Computed values

formula	symmetry	system	theory	remark	result
hydroxyl-covered monoclinic HfO2(-111) with OH densities of 2.3 nm⁻² (terminal) and 2.3 nm⁻² (bridging)	-	C atom (in C16H41HfN4; bonded to 2 H, N and C; C-N 1.47 Å, C-C 1.52 Å; one of 5 alike) of reacted Hf(NEt2)4 (turned into C16H41HfN4 (with H from the slab, on O)), at a coverage of 0.57/nm²	r2SCAN ΔSCF on r2SCAN+rVV10 geometries	not checked against measurements; other products may be lower	core-level C 1s binding-energy shift (relative to C bonded to 2 H, N and C in gaseous Hf(NEt2)4, a mean over 8 such atoms) -0.43 eV; initial-state part of the C 1s shift (relative to C bonded to 2 H, N and C in gaseous Hf(NEt2)4, a mean over 8 such atoms) 0.26 eV; final-state (screening) part of the C 1s shift (relative to C bonded to 2 H, N and C in gaseous Hf(NEt2)4, a mean over 8 such atoms) -0.69 eV
GeSe2 in the amorphous state	-	reaction Se-Se + CH3OH → Se-OCH3 + H-Se of one molecule with one Se-Se bond, single bond picked as typical, 2.34 Å, attacked Se with Se/Ge neighbour counts 1/1, leaving Se with Se/Ge counts 1/1, angle 98° to the bond	r2SCAN+rVV10	this method missed its lab check on reaction energies; a learned potential made the glass; counted from a lower form of the glass	reaction energy (from the free gas and the empty glass, negative if favourable) 1.00 eV
interfacial P at coincident Cu(111)/w-AlN(0001) (Al-terminated)	-	substituting on the most open Cu site, one solute atom per 0.72 nm², matched at 13:9 surface cells, rotated by 13.9°, AlN strained by -2.2% and -2.2%	DFT-r2SCAN	not checked against measurements; an idealized interface, with no sites tried inside the AlN	segregation energy from a substitutional site in bulk Cu (negative if bound) -0.34 eV
amorphous Ga-Zn oxide (Ga:Zn = 2:1)	-	Zn atom (bonded to 4 O; 3.85 Å from the defect) at an O vacancy holding two H (charge +2; as one H on metal and a hydroxyl; the missing O was bonded to 2 Ga and 2 Zn; nearest metals Ga at 1.9 Å, Zn at 1.9 Å, Ga at 2.4 Å, Zn at 2.5 Å and Zn at 3.3 Å)	HSE06 on r2SCAN geometries	such values missed their lab check; a learned potential made the glass	quadrupole coupling C_Q of ⁶⁷Zn 26.3 MHz
(110) surface of germanium with one F atop every top-layer Ge atom	-	etch step H(g) → H (on its neighbour Ge), with the surface's Ge-Ge parted (the first reaction of H• near the Ge-Ge chain bond of (*Ge)(*GeF)2GeF), surface area of 1.36 nm² per cell	r2SCAN+rVV10	-	zero-point correction to the reaction energy (from the separated reactants to the product) 0.19 eV
gaseous InMe2(nBu)	-	name: butyldimethylindium	binary-encounter-Bethe (BEB) theory on G0W0 levels//ωB97X-D3(BJ)	this method missed its lab check	peak total electron-impact ionization cross section 23.5 Å²
Ta4N3	I4/mmm	diffusion of interstitial Mo, NaCl-derived structure with ordered structural vacancies	HSE06 on r2SCAN geometries	not checked against measurements; a lower path may be missing; a hybrid on so coarse a k-mesh is unreliable in a metal	migration barrier (in all three dimensions) 2.62 eV
O vacancy near the interface of SiO2 on the polar faces of 4H-SiC	-	5.6 Å into the amorphous SiO2 from interface 2, the C face, (000-1), of 4H-SiC against SiO2, total charge 0, reaction: Si-Si + a free H atom → Si• + H-Si, or a bridge of H	HISS	one path at one site in one model; not checked against measurements	energy of the initial state relative to the neutral site alone and a free H atom 0.03 eV; energy of the transition state relative to the neutral site alone and a free H atom 0.19 eV; energy of the final state relative to the neutral site alone and a free H atom -1.12 eV